r2SCAN+D3(BJ)-ATM predicts that Nb5Al3 (space group I4/mcm) has an E_form of -0.31 eV atom⁻¹.

HSE06 gives Nb2TiVO8 (space group Imm2) (remark: doubtful: it includes the strain energy of another functional's geometry) an E_form of -2.83 eV atom⁻¹.

r2SCAN gives Ti2MoC3 (space group Pnma) an E_form of -0.75 eV atom⁻¹.

LDA gives AuInTe2 (space group I-42m) (remark: doubtful: it includes the strain energy of another functional's geometry) an E_form of -0.12 eV atom⁻¹.

PBEsol predicts that PbTi2O5 (space group Pmmn) has an E_form of -2.63 eV atom⁻¹.

r2SCAN+rVV10 predicts that LaRhNiSnAs (space group P4/nmm) has an E_form of -0.89 eV atom⁻¹.

HSE06 predicts that γ-CuMoO4 (space group P-1) has an E_form of -1.51 eV atom⁻¹.

r2SCAN predicts that Ga2Al3Sb4P (space group Cm) has an E_form of -0.29 eV atom⁻¹.

r2SCAN+SOC gives NaYTl2Cl6 (space group R-3) (remark: doubtful: it includes the strain energy of another functional's geometry) an E_form of -1.94 eV atom⁻¹.

HSE06 gives ordered Mg0.25Cd1.75Si (space group P-43m) (remark: doubtful: it includes the strain energy of another functional's geometry) an E_form of 0.17 eV atom⁻¹.

PBEsol predicts that Ta3Nb2VAs3P3 (space group C2) has an E_form of -0.80 eV atom⁻¹.

HSE06 gives Pb4CdTe2S3 (space group Immm) an E_form of -0.47 eV atom⁻¹.

LDA predicts that Sr6ZrO8 (space group Fm-3m) (remark: doubtful: it includes the strain energy of another functional's geometry) has an E_form of -3.25 eV atom⁻¹.

PBEsol predicts that Mg3CdCu6Si2 (space group P3m1) has an E_form of -0.22 eV atom⁻¹.

PBEsol gives ScPd7Ge2 (space group I4/mmm) an E_form of -0.66 eV atom⁻¹.

PBEsol predicts that AgBC4P2N2 (space group Cmm2) has an E_form of 0.68 eV atom⁻¹.

r2SCAN gives FeCoGaSi (space group F-43m) an E_form of -0.15 eV atom⁻¹.

r2SCAN predicts that CaMg5Zn2 (space group Immm) has an E_form of -0.11 eV atom⁻¹.

r2SCAN+SOC gives Zr2TiIr2RhIn3 (space group Amm2) (remark: doubtful: it includes the strain energy of another functional's geometry) an E_form of -0.70 eV atom⁻¹.

r2SCAN gives CoRuCu10 (space group Cm) an E_form of 0.12 eV atom⁻¹.

r2SCAN+D3(BJ) gives Zr2SO3I4 (space group P1) an E_form of -1.59 eV atom⁻¹.

rev-vdW-DF2 predicts that Ta5Mo2 (space group R-3m) has an E_form of -0.12 eV atom⁻¹.

HSE06 predicts that TeO2 (tellurium(IV) oxide) (space group Ima2) has an E_form of -0.91 eV atom⁻¹. Measurements on TeO2 (tetragonal, P41212) find a formation enthalpy of -316.3 kJ/mol (298 K).

PBEsol predicts that V5Ru6Zn (space group Cmmm) has an E_form of -0.27 eV atom⁻¹.